Simulation summary

HSE06 predicts that a film, in (10-10) orientation, of Ca2In6Mg (thickness ≈ 11 Å, indices referred to the ordered cell, Ga substituted for the outermost In) has a calculated band gap of 0.00 eV.

LDA predicts that FGaS (Pnnm) has a calculated band gap of 2.97 eV.

r²SCAN predicts that lutetium cobaltite perovskite(100) (5.4 Å thick layer) has a calculated band gap of 0.88 eV.

HSE06 gives the (110) surface of Pt2ZnSi2 (C2/m) (4.1 Å film) a calculated band gap of 0.00 eV.

HSE06 gives the (11-20) surface of Cu3Al (P3m1) (5.3 Å film) a calculated band gap of 0.00 eV.

r²SCAN gives N5Nb3V2 (Cm) a calculated band gap of 0.00 eV.

LDA predicts that the (100) surface of Cu2InAlS2Se2 (C2) (8.3 Å film) has a calculated band gap of 0.93 eV.

SCAN+rVV10 predicts that WIr2Al (P4/mmm) has a calculated band gap of 0.00 eV.

HSE12s predicts that HfMoN2(100) (Pnma) (8.1 Å thick layer) has a calculated band gap of 0.00 eV.

HISS gives AgCaGe2 (Pnma) a calculated band gap of 0.00 eV.

HSE06 gives OZn2Zr3 (P4132) a calculated band gap of 0.00 eV.

vdW-DF2 predicts that BCo2ScSi(100) (I4mm) (5.4 Å thick layer) has a calculated band gap of 0.00 eV.